## cubic ordered Mg0.125Zn0.875Se (No. 216), arsenic dopant on a selenium site (AsSe), ordered alloy, 16e site, 4 Zn neighbours at a mean 2.47 Å, most favourable growth conditions, Δμ_As = -0.22 eV and Δμ_Se = -1.48 eV relative to the elements
r2SCAN with HSE06 band edges results
remark: not checked against measurements
formation energy with Fermi level at valence band top (charge +1): 0.92 eV
formation energy with Fermi level at valence band top (charge 0): 1.05 eV
formation energy with Fermi level at valence band top (charge -1): 1.80 eV
formation energy with Fermi level in mid gap: 0.55 eV

## zinc-blende InP (F-43m), Ru on In's site, net spin 0 μB at charge +1 and 1 μB at charge 0
DFT-HSE06 results
remark: such energies were too low in their lab check
vertical emission energy if radiative (electron capture at charge +1): 0.32 eV
vertical photoionization energy (electron release from charge 0): 0.71 eV
vertical emission energy if radiative (hole capture at charge 0): 0.64 eV
vertical photoionization energy (hole release from charge +1): 1.03 eV

## bare α-Al2O3(1-102), ordered monolayer of the carboxylic acid C11H5F17O2 (R-COOH → RCOO* + H*, R = 1H,1H,2H,2H-perfluorodecyl, H* on a surface anion), 3.08 molecules per nm², 3 per cell
optB88-vdW on rev-vdW-DF2 geometries results
remark: not checked against measurements
reaction energy per molecule (from the uncoated surface and the gas, negative if favourable): -4.25 eV

## ruthenium (No. 194), ordered Si-for-Ru substitution (1 per 16 Ru sites), P-6m2 Ru15Si cell, zero net charge, [0001] tensile loading, transverse and shear stresses relaxed
DFT-r2SCAN results
remark: run without spin, though a magnetic state lies lower at the highest stress
volume change (at 11.2% tensile strain): 6.3 %
volume change (at 12.5% tensile strain): 7.1 %
volume change (at 15% tensile strain): 8.4 %

## 4H-silicon carbide (No. 186), carbon–vacancy complex (CSi–VSi), h-site Si next to h-site Si, N↑ − N↓ equivalent to 1 μB with defect charge +1 and 0 μB with defect charge 0
DD-r2SCAN results
remark: the same atoms are lower as another defect; may be a broken-symmetry spin state; the spin is unsure; from an extrapolated curve; such barriers missed their lab check, and real ones can be far lower
classical capture barrier from the configuration-coordinate curves (electron capture at charge +1): 0.70 eV

## Ga-Zn-O in the amorphous phase (Ga:Zn at. ratio 5:1), O atom (bonded to 2 Ga and 2 Zn; to 2 Ga and 1 Zn without the defect; 2.42 Å from the defect) at an O vacancy with one H 2.8 Å away (charge -1; as H on metal; the missing O was bonded to 3 Ga; the metals nearest to the vacant site are Ga at 1.5 Å, Ga at 1.6 Å, Ga at 2.3 Å, Ga at 2.9 Å and Ga at 3.1 Å)
HSE06 on r2SCAN geometries results
remark: such values missed their lab check; a learned potential made the glass; metals trap two of the electrons
quadrupole coupling C_Q of ¹⁷O: 3.30 MHz

## cubic molybdenum (No. 229), F-H complex (off-center substitutional F at the Mo site, interstitial H), supercell of 108 sites, d(F–H) = 2.66 Å, 2 host neighbors in common, CN(F–Mo) = 5, CN(H–Mo) = 4
RPBE on rescaled r2SCAN geometries results
remark: not checked against measurements; may include binding to the vacancy beside F; the interaction reaches far, so further shells and periodic images may matter
binding energy (positive if they attract): 0.083 eV

## zinc-blende Si0.5Ge0.5 (No. 216), technetium dopant on a silicon site (TcSi), an ordered alloy, charge 0, spin 1/2, about D2d symmetry, nucleus: Si with 4 Ge at 2.40 Å, 7.84 Å from the atom with the most spin, mean of 4 alike
DFT-HSE06 results
remark: the isotropic part lacks core polarization
isotropic ²⁹Si hyperfine coupling a: -0.92 MHz
axial ²⁹Si hyperfine coupling b (A∥ = a + 2b): -0.12 MHz

## Ruddlesden-Popper Sr5Ti4O13 with 2 Ti replaced by Zr per 2 formula units, lowest arrangement found, stress-free, space group Cc, the ideal Ruddlesden-Popper cell's axes a ≤ b
PBEsol on r2SCAN+rVV10 geometries results
remark: this method missed its lab check
optical permittivity along a: 5.42
optical permittivity along b: 5.42
optical permittivity along c: 5.31

## Al0.25Ga0.75N grown pseudomorphically on GaN(0001), Ga atom (bonded to 3 N at 1.88 Å and 1 H at 1.95 Å; bonded to the added H; 4.3 Å into the GaN from the interface at the Ga face (0001) of GaN) at interstitial H (charge +1; 2.4 Å into the GaN from the interface at the Ga face (0001) of GaN) in a stack
PBEsol ΔSCF on HSE06 geometries results
remark: atoms' shifts narrowly missed their lab check; one small model of the interface; the alloy is an ordered stand-in
core-level Ga 2p binding-energy shift (relative to the same atom without the defect): 1.04 eV
initial-state part of the Ga 2p shift (relative to the same atom without the defect): 1.19 eV
final-state (screening) part of the Ga 2p shift (relative to the same atom without the defect): -0.15 eV

## interstitial H in the SiO2/Si(001) interface region, 0.5 Å from interface 1 into the Si, q = +1: bonded to 2 Si, q = -1: bonded to 1 Si
DFT-HSE06 results
remark: one site in one model; its depth differs with its charge
net spin moment (charge state -1): 0.00 μB
length of the H atom's shortest bond, to Si (charge state -1): 1.682 Å
intrinsic atomic orbital (IAO) charge of the H atom (charge state -1): -0.29 e

## amorphous oxide with a metal composition of In:Ga:Zn = 1:3:6, O atom (bonded to 1 Ga and 2 Zn; 2.77 Å from the defect) at interstitial H (charge +1; as a hydroxyl; nearest metals Zn at 2.3 Å, Zn at 2.4 Å, Ga at 2.5 Å, Zn at 2.6 Å and Ga at 2.7 Å)
LAK on r2SCAN geometries results
remark: such values missed their lab check; a learned potential made the glass
quadrupole coupling C_Q of ¹⁷O: 3.71 MHz